Calculated properties

amorphous InGaZnO4, O atom (bonded to 3 In; 3.65 Å from the defect) at interstitial H (charge +1; as a hydroxyl; nearest metals Zn at 2.3 Å, Zn at 2.3 Å, Zn at 2.5 Å, In at 2.6 Å and Ga at 2.9 Å) by LAK on r²SCAN geometries (remark: such values missed their lab check; a learned potential made the glass) -> quadrupole coupling C_Q of ¹⁷O 4.45 MHz
amorphous SiO2 film surface with an areal OH density of 4.1/nm², reaction O-H* + Hf(NEtMe)4 → O-Hf(NEtMe)3* + HNEtMe (Hf(NEtMe)4 = tetrakis(ethylmethylamido)hafnium) at a full inhibitor layer of acetic acid (bound by AcOH + OH* → C2H3O2* + H2O; 3.4 per nm²), less one molecule per cell,, 1.45 nm² cell, gas at 10 Pa by transition-state theory on rev-vdW-DF2//r²SCAN+rVV10 (remark: not checked against measurements; from a constrained structure, not a true saddle; one patch of a glass that a learned potential made; the separated products may be too high; the slab has a lower form; with estimated vibrations) -> log10 of the net rate per site in s⁻¹, ignoring competing reactions (150 °C) -0.6, log10 of the net rate per site in s⁻¹, ignoring competing reactions (250 °C) -2.0, log10 of the net rate per site in s⁻¹, ignoring competing reactions (350 °C) -3.0
CH3C(O)O* dissociation to CH2C(O)O* + H* at the (10-15) surface of ruthenium by harmonic transition-state theory on RPBE//rev-vdW-DF2 -> log10 of the forward rate constant in s⁻¹ (200 °C) -1.7, log10 of the forward rate constant in s⁻¹ (300 °C) 0.7, log10 of the forward rate constant in s⁻¹ (400 °C) 2.3, log10 of the backward rate constant in s⁻¹ (300 °C, per site at unit coverages) 6.3